Calculated properties

film of rhombohedral RbLuS2(10-14) on hexagonal BaAgP(11-20); r2SCAN+rVV10; work of separation 0.710 J/m²; shortest distance across 2.69 Å; interface dipole -0.227 eV
Pnma MoO3(100) on Cmcm Gd3NbO7(010); r2SCAN+rVV10; work of separation 1.08 J/m²; shortest distance across 1.82 Å; interface dipole 1.45 eV
film of rhombohedral PdCoO2(01-12) on tetragonal iron platinum (101); r2SCAN+rVV10; work of separation 2.44 J/m²; shortest distance across 1.91 Å; contact potential 0.304 eV
film of cubic ruthenium aluminide (100) on hexagonal hafnium diboride (10-11); r2SCAN+rVV10; work of separation 5.64 J/m²; shortest distance across 2.04 Å; contact potential 0.154 eV
film of cubic thallium bromide (110) on hexagonal molybdenum diselenide (0001), coincidence cell 2; r2SCAN+rVV10; work of separation 0.312 J/m²; shortest distance across 3.49 Å; interface dipole 0.0454 eV
film of rhombohedral sodium lutetium sulfide (0001) on orthorhombic tantalum(V) nitride (001); r2SCAN+rVV10; work of separation 1.04 J/m²; shortest distance across 2.30 Å; interface dipole -2.22 eV
film of tetragonal tin monoxide (001) on orthorhombic magnesium dititanate (001); r2SCAN+rVV10; work of separation 0.300 J/m²; shortest distance across 3.14 Å; interface dipole 0.205 eV
film of rhombohedral cesium dichloroiodide (01-12) on cubic gallium arsenide (110); r2SCAN+rVV10; work of separation 0.556 J/m²; shortest distance across 2.21 Å; interface dipole 0.732 eV
film of tetragonal barium tritelluride (100) on cubic gallium arsenide (110), coincidence cell 4; r2SCAN+rVV10; work of separation 0.383 J/m²; shortest distance across 2.55 Å; interface dipole -0.101 eV
film of CsCl-type thallium chloride (110) on tetragonal copper gallium sulfide (110); r2SCAN+rVV10; work of separation 0.552 J/m²; shortest distance across 2.34 Å; interface dipole -1.19 eV
R-3m PdCoO2(0001) on Pnma NiSi(111); r2SCAN+rVV10; work of separation 5.15 J/m²; shortest distance across 2.21 Å; contact potential -0.334 eV
film of orthorhombic barium disilicate (100) on orthorhombic InSbS3(001); r2SCAN+rVV10; work of separation 0.216 J/m²; shortest distance across 3.21 Å; interface dipole -0.545 eV
film of rhombohedral manganese titanate (01-12) on cubic barium magnesium tungstate (111); r2SCAN+rVV10; work of separation 1.47 J/m²; shortest distance across 2.01 Å; interface dipole 2.14 eV
film of rhombohedral Zr3O(0001) on rhombohedral antimony telluride (0001); r2SCAN+rVV10 (remark: this method failed a lab check: work of separation); work of separation 2.22 J/m²
film of bcc lithium(111) on cubic ScPd3(111); r2SCAN+rVV10; work of separation 2.26 J/m²; shortest distance across 2.44 Å; contact potential -1.62 eV
film of trigonal neodymium oxyselenide (0001) on tetragonal copper gallium diselenide (101); r2SCAN+rVV10; work of separation 0.488 J/m²; shortest distance across 1.93 Å; interface dipole -0.996 eV